Crystal, Symmetry, System, Method, Mean outward shift of the defect site's first shell of neighbours [Å], Largest shift of a host atom [Å]
titanium germanide Ti3Ge, #223, "neutral Va_{Ti} center, calculated in a cell of 32 atoms", DFT-r2SCAN, -0.009, 0.291
calcium lanthanum copper silicide CaLa2Cu4Si4, #71, "neutral Va_{La} center, calculated in a cell of 33 atoms", DFT-r2SCAN, -0.012, 0.089
titanium niobium nitride Ti4Nb3N7, #12, "neutral Va_{N} center (site 1 of 4), calculated in a cell of 42 atoms", DFT-r2SCAN, -0.079, 0.128
cesium potassium antimonide CsKSb3, #69, "neutral Va_{K} center, calculated in a cell of 30 atoms", DFT-r2SCAN, 0.036, 0.111
magnesium zinc oxide Mg3Zn4O7, #5, "neutral Va_{O} center (site 2 of 4), calculated in a cell of 28 atoms", DFT-r2SCAN, -0.153, 0.240
Mg3Y3PtGa2 intermetallic, #157, "neutral Y_{Mg} center, calculated in a cell of 27 atoms", DFT-r2SCAN, 0.057, 0.099
ordered Ga0.5Al0.5Te0.5Se0.5, #156, "neutral Se_{Ga} center (next to 1 Al and 3 Te), calculated in a cell of 48 atoms", r2SCAN+D3(BJ), 0.190, 0.583
Hf4IrZn3 intermetallic, #47, "neutral Va_{Hf} center (next to 6 Hf, 4 Ir and 4 Zn), calculated in a cell of 32 atoms", DFT-r2SCAN, -0.013, 0.361
Ir3Si7, Im-3m, "neutral Ir vacancy, 40-atom cell", DFT-r2SCAN, -0.171, 0.239
Y2RhGa6 intermetallic, #147, "neutral Va_{Y} center, calculated in a cell of 27 atoms", DFT-r2SCAN, -0.048, 0.281
hafnium niobium titanium carbide HfNbTi3C5, #107, "neutral Va_{Ti} center (site 2 of 3), calculated in a cell of 50 atoms", DFT-r2SCAN, 0.085, 0.102
Mo2Ru2CN, Pm, "neutral Ru-on-Mo antisite (next to 2 C and 1 N), 36-atom cell", DFT-r2SCAN, -0.018, 0.051